{"formula": "ThRbCsGeS4", "sg": "P2/m", "xc": "r2SCAN", "lowest zone-center optical phonon frequency (negative if imaginary) [1/cm]": -110.3}
{"formula": "Sn2CGe", "sg": "P63mc", "xc": "LDA", "mean atomic volume [Å³/atom]": 20.8}
{"formula": "Zn2CdS3", "sg": "P3m1", "case": "+1.6% biaxial strain in the (11-20) plane", "xc": "Stillinger-Weber (force field)", "mean atomic volume [Å³/atom]": 21.7}
{"formula": "Ir5Co3Nb4", "sg": "P2/m", "xc": "r2SCAN", "remark": "doubtful", "maximum phonon frequency at Γ (simulation cell) [1/cm]": 346.3}